Calculated properties

Q: What does HISS give for a single silicon vacancy near the boundary between SiO2 and (110) Si0.75Ge0.25 epitaxially strained to Si (at a depth of 6.7 Å in the Si0.75Ge0.25 from interface 1, with 2 Ge + 2 Si as nearest neighbors) (remark: one site in one model; the same calculation in HSE06 missed its lab check)?
A: The defect transition level (0/-1) above EV of Si0.75Ge0.25 is 0.74 eV and the defect transition level (-1/-2) above EV of Si0.75Ge0.25 is 1.14 eV.